First-principles data

| Compound | Space group | System | Method | Remark | Surface energy [J/m2] |
|---|---|---|---|---|---|
| Fe4Co3 | R-3m | (10-17) surface | DFT-r2SCAN | - | 2.61 |
| ZnRhP(0 0 1) surface | Pnma | - | DFT-r2SCAN | - | 1.02 |
| Ca8Ga12O25(O2) | Cmm2 | (112) surface | DFT-r2SCAN | perhaps lowered by a distortion | 1.21 |
| Pd4Mn(2 3 1) surface | I4/m | - | DFT-r2SCAN | - | 1.70 |
| ZrCu4Al | F-43m | (110) surface | DFT-r2SCAN | - | 1.67 |
| ZnCd3Te2Se2(1 1 0) surface | Pmn21 | - | r2SCAN+rVV10 | - | 0.38 |
| Ga2InTi6(0 1 0) surface | C2/m | - | DFT-r2SCAN | - | 1.66 |
| GaFeIr2(1 1 0) surface | Fm-3m | - | DFT-r2SCAN | - | 1.92 |
| Pt3SbP5(0001) surface | P3 | - | DFT-r2SCAN | - | 1.27 |
| Ti3Zn4Ge3O16(2 -1 0) surface | P1 | - | DFT-r2SCAN | - | 1.17 |
| Ti6C5N2 | P-3m1 | (0001) surface | r2SCAN+rVV10 | - | 1.33 |
| Mg5TeSe3S(1 0 2) surface | P21 | - | DFT-r2SCAN | - | 0.48 |
| Sc2HgB3 | R-3m | (0001) surface | DFT-r2SCAN | - | 0.72 |
| BeBaGeO4(0001) surface | P63 | - | DFT-r2SCAN | may be polar | 1.08 |
| Ga2Mg3Te4O18(0001) surface | P321 | - | DFT-r2SCAN | - | 0.95 |
| CoAsS(1 0 0) surface | P213 | no spin | DFT-r2SCAN | - | 1.17 |
| Sc2C | Fd-3m | (211) surface | DFT-r2SCAN | - | 1.73 |
| As2Se2S(1 0 1) surface | Pnma | - | r2SCAN+D4 | - | 0.18 |
| Zn2Ag13(1 0 -2) surface | P-1 | - | DFT-r2SCAN | - | 0.96 |
| ThRuTe | F-43m | (111) surface | DFT-r2SCAN | may be polar | 1.03 |
| SnO5S(0 1 1) surface | Pnma | - | DFT-r2SCAN | - | 0.41 |
| IrAl3Te6(10-10) surface | P-31c | - | r2SCAN+rVV10 | - | 0.37 |
| ordered GeTe0.5S1.5(1 1 2) surface | I-4 | - | DFT-r2SCAN | - | 0.40 |
| Be3Cd2Se4S(1 -2 0) surface | P1 | - | r2SCAN+rVV10 | - | 0.56 |